Calculated properties

Within r2SCAN, Nb5Se8 (niobium selenide) [P63/mmc] is found to have a volume per atom of 21 A^3/atom.

CaBi6O4(AsO4)4 [P-1] was studied in r2SCAN, where its ΔEf equals -1.6 eV atom⁻¹.

Within r2SCAN, the 237Np Mössbauer spectrum of KCuNpS3 [Cmcm] is found to have a Np isomer shift relative to NpAl2 of 1 mm/s.

Within r2SCAN, La2Rh3IrSi4 (lanthanum rhodium iridium silicide) [P-4m2] is found to have an electronic density of states N(EF) with SO coupling of 0.61 per eV per atom and a cohesion energy calculated with SO coupling of 5.93 eV atom⁻¹.

Mg2Pt3Ge2 (magnesium platinum germanide) [R3m] was studied in r2SCAN, where its ΔEf equals -0.6 eV atom⁻¹.

Within r2SCAN, Hf2Mn3Ge (hafnium manganese germanide) [R-3m] is found to have a saturation magnetic polarisation Js of 0.20 T and a DOS spin polarization at EF of -18 %.

ordered RaSe0.25S0.75 [Cmmm] was studied in r2SCAN+rVV10, where its me* equals 0.45 m0.

Within r2SCAN, intermetallic Nb3Ir2Pd [P4/mmm] is found to have an interband contribution to ε2 at 3 eV of 21 and an interband contribution to ε2 at 5 eV of 15.